{"formula": "dehydrated a-SiO₂ (strained, exposed Si sites, 1.4 free OH nm⁻²)", "case": "C atom (in C4H13N2Si; bonded to 3 H and N; one of 4 alike) of reacted SiH(NMe2)3 (split into C4H13N2Si (on O) and C2H6N (on Si)), 0.69 nm⁻² coverage", "xc": "r2SCAN+rVV10", "remark": "one small patch, and a learned potential made the glass; the surface is metastable, as it has a lower form; other products may be lower", "minimum bond distance r_min(C–H) [angstrom]": 1.09, "longest C–H bond length [angstrom]": 1.10, "C–N bond length [angstrom]": 1.45, "perpendicular height above the outermost heavy atom of the adsorbate-free substrate [angstrom]": 2.2}